Relaxed structures from a DFT study of Mg on Al's site at the Al core of the 30° Shockley partial in AlAs (F-43m)

They can include metastable forms and reference structures, such as a clean host or a free molecule. Learned potentials proposed many of the starting structures, and made any amorphous part.

The defect in the dipole's cell (Al287As288Mg, charge -1), relaxed in r2SCAN:
576
Lattice="21.4726 -19.6914 0.9582 20.3661 19.6914 -0.876 0 0 16.0645" pbc="T T T"
As 12.514 9.41 -0.368
Al 14.848 10.223 -0.252
Al 28.774 10.273 -0.314
As 17.218 6.138 -0.2
As 24.19 6.138 -0.162
Al 19.539 6.952 -0.164
Al 26.497 6.97 -0.213
As 19.518 9.412 -0.184
As 26.471 9.422 -0.227
Al 21.838 10.232 -0.177
As 14.874 12.69 -0.233
Al 17.209 13.506 -0.158
Al 24.164 13.519 -0.177
As 21.945 2.857 -0.077
Al 17.275 3.678 -0.129
Al 24.25 3.681 -0.094
As 21.845 12.69 -0.148
As 17.27 15.967 -0.077
As 24.2 15.973 -0.104
Al 15.123 0.402 0.019
Al 22.068 0.401 0.046
Al 19.608 16.803 -0.046
As 12.846 -0.423 0.08
Al 12.951 -2.873 0.247
Al 26.882 -2.882 0.251
As 29.333 -6.974 0.398
Al 10.717 -6.162 0.425
As 10.68 -3.735 0.4
As 31.672 -3.622 0.399
Al 31.66 -6.109 0.49
As 8.405 -6.981 0.592
Al 6.149 -2.863 0.722
Al 34.028 -2.826 0.803
As 6.243 -0.409 0.89
Al 3.983 0.42 0.934
As 34.163 -0.359 1.119
As 41.249 -0.425 1.07
Al 38.964 0.415 1.113
As 4.249 2.876 1.207
Al 6.627 3.641 1.294
As 6.663 6.119 1.386
Al 34.54 3.754 1.453
As 34.586 6.2 1.498
As 32.224 3.037 1.634
Al 9.007 6.912 1.559
Al 11.345 10.25 1.618
As 11.434 2.807 1.685
As 13.707 6.131 1.716
Al 29.94 7.055 1.681
As 29.933 9.491 1.686
Al 13.743 3.663 1.793
As 27.66 6.157 1.79
Al 16.033 6.947 1.794
Al 23.024 6.954 1.845
As 16.024 9.411 1.766
As 22.996 9.41 1.829
Al 18.351 10.228 1.821
Al 25.31 10.236 1.79
As 18.37 12.689 1.85
As 25.304 12.686 1.819
As 9.462 -0.542 1.869
As 18.456 2.861 1.901
As 25.416 2.862 1.921
Al 20.77 3.675 1.919
Al 27.715 3.698 1.854
As 20.709 6.133 1.852
Al 20.696 13.514 1.869
As 20.751 15.973 1.95
Al 23.08 16.812 1.929
As 30.056 -0.435 1.981
Al 18.58 0.405 2.047
As 16.273 -0.409 2.069
As 23.233 -0.427 2.071
Al 11.635 0.359 2.081
Al 25.523 0.406 2.064
As 18.754 -16.815 2.19
Al 21.077 -15.987 2.164
As 21.145 -13.527 2.245
As 21.073 -3.696 2.185
Al 16.408 -2.863 2.194
Al 23.385 -2.883 2.199
Al 16.529 -12.683 2.296
Al 23.473 -12.713 2.261
As 23.491 -10.251 2.287
As 16.531 -10.231 2.322
Al 18.845 -9.419 2.282
Al 25.822 -9.448 2.336
As 18.82 -6.964 2.263
As 25.808 -6.984 2.307
Al 21.134 -6.152 2.254
Al 14.165 -6.132 2.329
As 14.108 -3.681 2.272
As 28.087 -3.702 2.292
Al 30.404 -2.844 2.333
Al 32.188 0.682 2.296
Al 11.883 -9.394 2.443
As 11.856 -6.944 2.45
Al 28.134 -6.164 2.38
Al 9.538 -2.857 2.424
As 30.497 -10.293 2.479
As 32.836 -6.957 2.526
Al 7.247 -6.173 2.62
Al 35.178 -6.163 2.718
As 7.259 -3.739 2.694
As 35.232 -3.694 2.79
Al 37.591 -2.888 2.891
Al 7.536 0.38 2.91
As 2.868 -0.416 2.961
Al 0.578 0.416 3.013
As 37.791 -0.429 3.085
Al 35.496 0.39 3.135
As 7.798 2.828 3.325
As 35.662 2.861 3.417
Al 33.43 7.02 3.52
Al 10.171 3.574 3.616
As 10.18 6.068 3.604
As 12.513 9.409 3.649
Al 31.138 3.84 3.684
As 31.103 6.27 3.669
Al 12.506 6.927 3.7
Al 28.775 10.273 3.712
As 14.945 2.852 3.837
As 17.213 6.132 3.817
Al 26.498 6.972 3.8
As 19.516 9.409 3.832
As 26.471 9.424 3.791
Al 14.846 10.226 3.761
Al 21.837 10.232 3.839
As 14.87 12.696 3.777
Al 24.167 13.519 3.843
As 21.949 2.858 3.938
As 28.889 2.867 3.852
Al 17.267 3.671 3.89
Al 24.253 3.684 3.919
As 24.191 6.14 3.855
Al 19.535 6.949 3.852
As 21.847 12.691 3.87
Al 17.206 13.508 3.857
As 17.264 15.971 3.939
As 24.21 15.977 3.922
Al 28.993 0.393 4.028
Al 19.603 16.805 3.967
As 19.782 -0.418 4.055
As 26.697 -0.424 4.086
Al 15.081 0.397 4.072
Al 22.079 0.403 4.062
As 22.229 -16.812 4.162
Al 17.604 -15.989 4.21
Al 24.569 -15.993 4.178
As 17.597 -3.691 4.197
As 24.575 -3.703 4.226
Al 19.901 -2.873 4.18
As 12.769 -0.424 4.17
As 17.671 -13.526 4.287
As 24.633 -13.529 4.27
Al 19.99 -12.705 4.258
Al 26.974 -12.729 4.34
As 20.004 -10.245 4.286
Al 15.372 -9.413 4.336
Al 22.326 -9.431 4.291
As 15.346 -6.964 4.318
As 22.308 -6.971 4.269
Al 24.632 -6.163 4.3
Al 17.654 -6.145 4.267
Al 12.941 -2.872 4.289
Al 26.891 -2.876 4.267
As 26.998 -10.256 4.357
As 13.062 -10.231 4.414
As 29.343 -6.958 4.41
As 31.699 -3.596 4.399
Al 29.333 -9.441 4.461
Al 10.693 -6.125 4.477
Al 31.67 -6.092 4.498
As 10.638 -3.663 4.485
As 8.396 -6.977 4.617
Al 6.17 -2.888 4.742
Al 34.08 -2.862 4.804
As 6.362 -0.428 4.927
Al 32.282 0.677 4.897
Al 4.063 0.413 4.978
As 41.23 -0.422 5.076
Al 38.94 0.416 5.119
As 34.422 -0.444 5.187
As 4.256 2.875 5.228
Al 6.614 3.673 5.31
Al 34.574 3.773 5.447
As 6.661 6.141 5.405
As 34.598 6.213 5.505
Al 9.006 6.921 5.576
Al 11.345 10.254 5.632
As 11.391 2.778 5.711
As 32.288 3.007 5.662
As 13.693 6.111 5.735
Al 29.949 7.028 5.694
As 29.938 9.466 5.702
Al 13.73 3.638 5.813
Al 27.716 3.696 5.842
As 27.661 6.152 5.801
Al 16.025 6.937 5.809
As 16.017 9.403 5.78
As 22.992 9.409 5.846
Al 18.346 10.223 5.836
Al 25.306 10.229 5.808
As 25.297 12.679 5.842
As 18.466 2.862 5.913
As 25.421 2.86 5.933
Al 20.776 3.68 5.932
As 20.709 6.136 5.867
Al 23.023 6.955 5.86
As 18.365 12.686 5.864
Al 20.692 13.511 5.885
Al 23.07 16.812 5.947
As 16.339 -0.423 6.047
As 30.301 -0.357 6.034
Al 18.624 0.407 6.045
As 20.743 15.972 5.963
As 23.255 -0.423 6.087
Al 25.552 0.405 6.076
As 18.752 -16.813 6.202
Al 21.078 -15.986 6.177
As 21.082 -3.692 6.2
Al 16.436 -2.877 6.2
Al 23.395 -2.879 6.214
Al 11.643 0.362 6.239
As 21.145 -13.524 6.259
Al 16.541 -12.677 6.307
Al 23.474 -12.707 6.277
As 16.536 -10.226 6.335
As 23.496 -10.243 6.303
Al 18.85 -9.415 6.296
As 18.825 -6.961 6.276
As 25.822 -6.969 6.324
Al 14.185 -6.166 6.334
Al 21.14 -6.148 6.269
As 14.144 -3.716 6.265
As 28.124 -3.674 6.301
Al 30.448 -2.804 6.336
Al 11.897 -9.447 6.435
Al 25.828 -9.437 6.355
As 11.887 -7.012 6.424
Al 28.151 -6.144 6.393
As 30.496 -10.285 6.494
As 32.835 -6.952 6.538
Al 9.547 -3.001 6.617
Al 7.241 -6.196 6.651
Al 35.182 -6.177 6.741
As 7.233 -3.758 6.743
As 35.237 -3.711 6.82
Al 37.591 -2.889 6.915
As 2.855 -0.414 6.955
Al 0.568 0.42 7.008
Al 7.36 0.411 7.044
As 37.806 -0.428 7.129
Al 35.542 0.452 7.174
As 9.551 -0.611 7.281
As 7.777 2.844 7.339
As 35.682 2.902 7.434
Al 33.439 7.008 7.533
As 10.173 6.072 7.62
Al 10.168 3.582 7.653
Al 31.121 3.784 7.665
As 31.12 6.221 7.679
Al 12.504 6.927 7.718
As 12.51 9.409 7.663
Al 28.771 10.25 7.725
As 14.968 2.853 7.847
As 17.217 6.14 7.832
Al 26.495 6.961 7.814
As 19.514 9.412 7.849
As 26.467 9.412 7.806
Al 14.847 10.218 7.779
As 14.873 12.684 7.796
As 28.866 2.891 7.868
Al 17.282 3.682 7.9
Al 24.254 3.683 7.93
As 24.188 6.137 7.869
Al 19.538 6.954 7.867
Al 21.834 10.231 7.857
As 21.837 12.688 7.888
Al 17.206 13.503 7.874
Al 24.156 13.512 7.864
As 24.18 15.967 7.943
Al 29.056 0.447 7.997
As 21.951 2.858 7.951
As 17.265 15.966 7.956
Al 19.601 16.803 7.985
As 12.992 -0.468 8.127
As 19.789 -0.417 8.074
As 26.764 -0.416 8.09
Al 15.234 0.406 8.057
Al 22.086 0.402 8.074
As 22.225 -16.81 8.178
Al 17.63 -15.973 8.23
Al 24.566 -15.991 8.2
As 17.606 -3.694 8.215
As 24.592 -3.692 8.241
Al 19.909 -2.872 8.195
As 17.677 -13.514 8.305
As 24.631 -13.527 8.285
Al 19.996 -12.697 8.275
As 20.008 -10.237 8.302
Al 22.331 -9.424 8.307
As 15.351 -6.973 8.338
As 22.315 -6.963 8.285
Al 24.64 -6.155 8.317
Al 17.659 -6.149 8.284
Al 13.013 -2.93 8.292
Al 26.916 -2.873 8.279
Al 26.973 -12.733 8.369
As 26.998 -10.259 8.378
As 13.062 -10.244 8.433
Al 15.373 -9.423 8.353
As 29.339 -6.959 8.428
As 31.685 -3.61 8.419
Al 29.331 -9.443 8.48
Al 10.751 -6.302 8.478
Al 31.668 -6.107 8.518
As 10.777 -3.898 8.487
As 8.404 -7.005 8.634
Al 6.122 -2.878 8.776
Al 34.052 -2.894 8.818
As 6.192 -0.421 9.01
Al 3.941 0.426 9.022
As 34.329 -0.426 9.14
As 41.249 -0.424 9.085
Al 38.974 0.424 9.135
As 4.238 2.878 9.255
Al 6.615 3.641 9.358
As 6.66 6.117 9.432
Al 34.604 3.777 9.479
As 34.592 6.214 9.531
Al 32.269 0.669 9.624
Al 9.003 6.913 9.6
As 11.444 2.803 9.711
As 32.275 3.048 9.698
As 13.707 6.13 9.747
Al 29.951 7.018 9.699
As 29.942 9.454 9.712
Al 11.342 10.249 9.65
Al 13.763 3.665 9.824
As 27.66 6.153 9.818
Al 16.035 6.948 9.828
As 16.02 9.411 9.801
Al 25.31 10.233 9.822
As 9.617 -0.632 9.855
As 18.468 2.864 9.928
As 25.415 2.859 9.946
Al 20.778 3.682 9.945
Al 27.704 3.7 9.88
As 20.711 6.139 9.882
Al 23.025 6.957 9.875
As 22.996 9.412 9.86
Al 18.348 10.226 9.855
As 18.361 12.687 9.884
As 25.307 12.684 9.853
Al 20.686 13.509 9.905
As 20.728 15.968 9.985
Al 23.051 16.807 9.972
As 16.357 -0.421 10.093
As 23.265 -0.422 10.092
As 30.19 -0.407 10.104
Al 11.815 0.379 10.082
Al 18.637 0.41 10.074
Al 25.566 0.405 10.076
As 18.757 -16.806 10.225
Al 21.08 -15.98 10.198
As 21.084 -3.69 10.216
Al 16.453 -2.876 10.222
Al 23.398 -2.878 10.228
As 21.146 -13.519 10.276
Al 16.541 -12.677 10.329
Al 23.474 -12.705 10.294
As 23.495 -10.242 10.32
Al 18.849 -9.415 10.314
As 18.825 -6.96 10.296
As 25.819 -6.97 10.342
Al 21.14 -6.147 10.285
As 14.167 -3.723 10.302
As 28.119 -3.68 10.328
As 16.534 -10.227 10.356
Al 25.827 -9.439 10.375
Al 14.195 -6.174 10.358
Al 28.148 -6.152 10.416
Al 30.46 -2.869 10.393
As 30.494 -10.292 10.511
Al 11.907 -9.473 10.472
As 11.908 -7.047 10.481
Al 9.598 -3.033 10.453
As 32.832 -6.957 10.56
Al 7.252 -6.181 10.66
As 7.264 -3.738 10.736
Al 35.179 -6.179 10.752
As 35.231 -3.714 10.829
Al 37.583 -2.888 10.925
As 2.785 -0.422 10.998
Al 7.562 0.318 11.001
Al 0.52 0.423 11.047
As 37.793 -0.423 11.106
Al 35.527 0.451 11.197
As 7.837 2.779 11.351
As 35.67 2.904 11.474
As 10.185 6.062 11.631
Al 33.439 7.007 11.571
Al 10.202 3.566 11.671
As 31.11 6.242 11.692
Al 12.509 6.928 11.734
As 12.512 9.409 11.68
Al 28.778 10.261 11.734
Al 31.098 3.811 11.756
As 17.22 6.139 11.849
Al 26.496 6.97 11.831
As 26.472 9.421 11.82
Al 14.844 10.227 11.798
As 14.863 12.697 11.819
As 14.966 2.858 11.865
As 28.852 2.883 11.894
Al 17.282 3.679 11.918
Al 24.249 3.684 11.947
As 24.19 6.14 11.883
Al 19.54 6.953 11.884
As 19.517 9.411 11.865
Al 21.838 10.231 11.873
As 21.844 12.688 11.902
Al 17.199 13.508 11.892
Al 24.163 13.517 11.875
As 24.2 15.97 11.946
As 21.948 2.859 11.966
As 17.249 15.972 11.976
Al 19.586 16.803 12.006
As 12.898 -0.441 12.134
As 19.793 -0.416 12.097
As 26.716 -0.424 12.106
Al 15.167 0.404 12.07
Al 22.087 0.403 12.084
Al 29.001 0.436 12.115
As 22.215 -16.809 12.2
Al 24.558 -15.989 12.225
As 17.608 -3.692 12.242
Al 19.91 -2.872 12.215
Al 17.62 -15.973 12.253
As 17.675 -13.513 12.326
As 24.627 -13.526 12.304
Al 19.994 -12.697 12.293
As 20.004 -10.237 12.321
Al 22.326 -9.426 12.324
As 22.307 -6.966 12.303
Al 24.631 -6.16 12.334
Al 17.66 -6.146 12.305
As 24.578 -3.698 12.258
Al 12.985 -2.898 12.291
Al 26.899 -2.88 12.305
Al 26.973 -12.742 12.389
As 26.996 -10.267 12.395
Al 15.375 -9.418 12.377
As 15.354 -6.969 12.366
As 29.338 -6.967 12.448
As 13.067 -10.247 12.471
Al 29.33 -9.449 12.497
Al 10.735 -6.216 12.479
Al 31.666 -6.106 12.542
As 10.725 -3.789 12.468
As 31.698 -3.613 12.467
As 8.41 -6.991 12.644
Al 6.147 -2.86 12.781
Al 34.086 -2.869 12.844
As 6.238 -0.41 12.956
Al 3.977 0.418 12.995
As 34.397 -0.453 13.13
As 41.193 -0.423 13.118
Al 38.908 0.415 13.167
As 4.253 2.872 13.26
Al 6.643 3.606 13.36
As 6.669 6.094 13.437
Al 34.561 3.801 13.519
As 34.606 6.237 13.563
Al 9.007 6.905 13.609
As 9.456 -0.56 13.718
As 11.441 2.796 13.735
As 32.266 3.101 13.722
Al 29.949 7.031 13.723
As 29.939 9.469 13.728
Al 11.342 10.246 13.667
Al 13.751 3.659 13.843
As 13.708 6.128 13.764
As 27.657 6.161 13.833
Al 16.034 6.947 13.842
As 16.022 9.411 13.814
Al 25.312 10.237 13.838
As 18.466 2.864 13.947
Al 27.691 3.708 13.903
As 20.713 6.136 13.9
Al 23.027 6.956 13.893
As 22.998 9.411 13.877
Al 18.35 10.227 13.869
As 18.365 12.688 13.896
As 25.31 12.688 13.867
Al 20.691 13.511 13.917
Mg 32.315 0.621 14.015
As 25.403 2.86 13.962
Al 20.777 3.679 13.965
As 20.74 15.97 13.993
Al 23.066 16.809 13.974
As 30.08 -0.462 14.136
As 16.322 -0.414 14.102
As 23.232 -0.426 14.112
Al 11.638 0.339 14.099
Al 18.614 0.409 14.087
Al 25.524 0.403 14.093
As 18.742 -16.816 14.245
Al 21.066 -15.986 14.217
As 21.075 -3.692 14.239
Al 16.429 -2.869 14.237
Al 23.388 -2.881 14.247
As 21.138 -13.526 14.294
Al 23.466 -12.711 14.312
As 23.486 -10.251 14.336
Al 18.851 -9.41 14.334
As 18.822 -6.956 14.319
Al 21.136 -6.148 14.305
As 14.137 -3.697 14.313
As 28.079 -3.723 14.345
Al 16.546 -12.663 14.351
As 16.537 -10.215 14.38
Al 25.817 -9.452 14.389
As 25.801 -6.99 14.357
Al 28.127 -6.179 14.432
Al 14.18 -6.148 14.373
Al 30.393 -2.868 14.404
As 30.494 -10.299 14.526
Al 11.896 -9.435 14.487
As 11.885 -6.998 14.485
Al 9.554 -2.861 14.452
As 32.831 -6.962 14.579
Al 7.253 -6.165 14.671
As 7.266 -3.73 14.748
Al 35.172 -6.168 14.783
As 35.217 -3.702 14.876
Al 37.573 -2.89 14.955
As 2.812 -0.419 14.985
Al 7.596 0.314 15.007
Al 0.539 0.419 15.046
As 37.767 -0.43 15.177
Al 35.481 0.416 15.214
As 7.828 2.786 15.382
As 35.661 2.879 15.481
As 10.184 6.067 15.648
Al 33.424 7.03 15.588
Al 10.189 3.572 15.677
Al 31.093 3.839 15.72
As 31.095 6.271 15.729
Al 12.508 6.929 15.748
As 14.959 2.859 15.883
As 28.847 2.883 15.898
As 19.765 -0.415 16.12
As 26.643 -0.431 16.128
Al 28.912 0.418 16.053
As 22.222 -16.812 16.209
Al 24.565 -15.992 16.226
Al 19.894 -2.871 16.233
Al 17.605 -15.984 16.27
As 17.672 -13.523 16.343
As 24.63 -13.53 16.315
Al 19.99 -12.704 16.312
As 20.003 -10.244 16.337
Al 22.324 -9.433 16.341
As 22.304 -6.973 16.319
Al 24.626 -6.167 16.35
Al 17.648 -6.139 16.324
As 17.587 -3.684 16.26
As 24.566 -3.707 16.275
Al 26.977 -12.746 16.389
As 26.996 -10.272 16.405
Al 15.365 -9.404 16.395
As 15.337 -6.953 16.384
As 13.052 -10.215 16.491
Al 29.329 -9.454 16.511
